Computed values

BaScGeF (P4/nmm)
functional: PBEsol
lowest optical phonon at the zone centre (negative if imaginary): 55.27 cm⁻¹

Nb3Mo3PbGe (R3)
functional: HSE06
lowest optical phonon at the zone centre (negative if imaginary): 104.9 cm⁻¹

Hf2IrAl5 (C2/m)
functional: PBEsol
lowest optical phonon at the zone centre (negative if imaginary): -68.85 cm⁻¹

BaMg2LaMn (P4/mmm)
functional: SevenNet-l3i5 (machine-learned potential)
lowest optical phonon at the zone centre (negative if imaginary): -92.95 cm⁻¹

Mg2ScPd3 (P4/mmm)
functional: PBEsol
lowest optical phonon at the zone centre (negative if imaginary): 90.53 cm⁻¹

Pb4PtSe2Te3 (I4mm)
functional: PET-OMat-S (machine-learned potential)
lowest optical phonon at the zone centre (negative if imaginary): -37.03 cm⁻¹

Au4SnSb (P4mm)
functional: r2SCAN
lowest optical phonon at the zone centre (negative if imaginary): 27.26 cm⁻¹

Mg2AgAlTe4 (I-42m)
functional: BEEF-vdW
lowest optical phonon at the zone centre (negative if imaginary): 35.22 cm⁻¹

SrAg3Al2 (P6/mmm)
functional: PBEsol
lowest optical phonon at the zone centre (negative if imaginary): 52.74 cm⁻¹

Y2PdAg (Fm-3m)
functional: WC
lowest optical phonon at the zone centre (negative if imaginary): 54.63 cm⁻¹

Ca2NCl (R-3m), +4.5% shear, axes [1-100] and [11-20]
functional: PBEsol
lowest optical phonon at the zone centre (negative if imaginary): 124.1 cm⁻¹
mean electronic relative permittivity: 4.746
long-wavelength refractive index (mean over directions): 2.179

W3Ta2TiAl2 (Pm)
functional: PET-OMat-S (machine-learned potential)
lowest optical phonon at the zone centre (negative if imaginary): 79.40 cm⁻¹

Ir4Zn3Si (I4/mmm)
functional: PBEsol
lowest optical phonon at the zone centre (negative if imaginary): 87.42 cm⁻¹

PdTe (Fm-3m), biaxial ε∥ = +0.5%, (001) plane
functional: r2SCAN
lowest optical phonon at the zone centre (negative if imaginary): 132.4 cm⁻¹

ScAuPd4 (F-43m)
functional: PET-OMat-S (machine-learned potential)
lowest optical phonon at the zone centre (negative if imaginary): -41.49 cm⁻¹

HgSnSe (P3m1)
functional: r2SCAN
lowest optical phonon at the zone centre (negative if imaginary): 57.75 cm⁻¹

In2PbF4 (I4/mmm)
functional: LDA
lowest optical phonon at the zone centre (negative if imaginary): 60.11 cm⁻¹

FeCoPtNi (Pmmm)
functional: EAM (force field)
lowest optical phonon at the zone centre (negative if imaginary): 146.8 cm⁻¹

C3H6N6O5 (P21/c)
functional: r2SCAN+D3(BJ)
lowest optical phonon at the zone centre (negative if imaginary): 35.43 cm⁻¹

LiFeSe2 (P6_3mc)
functional: SevenNet-0 (machine-learned potential)
lowest optical phonon at the zone centre (negative if imaginary): 37.75 cm⁻¹

Ru5Al6 (Immm)
functional: PBEsol
lowest optical phonon at the zone centre (negative if imaginary): 108.9 cm⁻¹

MgZn2O3 (P3m1)
functional: PBEsol
lowest optical phonon at the zone centre (negative if imaginary): 82.95 cm⁻¹

Ta4Co3Ni (Amm2)
functional: EAM (force field)
lowest optical phonon at the zone centre (negative if imaginary): -55.83 cm⁻¹

C8O4S2 (Pnnm)
functional: rVV10
lowest optical phonon at the zone centre (negative if imaginary): 35.00 cm⁻¹